Calculated properties

At the DD-PBE0 on HSE06 geometries level, the (C_O–Si_Hf) defect complex in polar orthorhombic HfO2 [Pca21] (charge +1, spin 1/2, on the O site with 4 Hf at a mean 2.18 Å, about C1 symmetry, nucleus: Hf with 7 O at 2.01 to 2.36 Å, 3.23 Å from the atom with the most spin) (remark: the electron may be partly the host's own; the isotropic part lacks core polarization) shows an isotropic ¹⁷⁷Hf hyperfine coupling a of 13.7 MHz and an axial ¹⁷⁷Hf hyperfine coupling b (A∥ = a + 2b) of 1.80 MHz.